{"formula": "methyl-functionalized amorphous SiO2 (model of SiOCH) with 2.8 Si-CH3/nm² and 1.4 OH/nm²", "case": "reaction [C2H3O2]* + Ru(PhEt)(Et-chd) → [C2H3O2]Ru(PhEt)* + Et-chd (Ru(PhEt)(Et-chd) = (1-ethyl-1,4-cyclohexadiene)(ethylbenzene)ruthenium) at a full inhibitor layer of acetic acid (bound by AcOH + OH* → C2H3O2* + H2O; 0.7 per nm²), 1.45 nm² cell, gas at 10 Pa", "xc": "transition-state theory on optB88-vdW//r2SCAN+rVV10", "remark": "not checked against measurements; crowded by its periodic images; no saddle was found; one patch of a glass that a learned potential made; the products lie above the transition state; the slab may have a lower form; with estimated vibrations", "log10 of net reaction events per site per second at 150 °C, disregarding competing reactions": -29.8, "log10 of net reaction events per site per second at 250 °C, disregarding competing reactions": -24.1, "log10 of net reaction events per site per second at 350 °C, disregarding competing reactions": -20.2}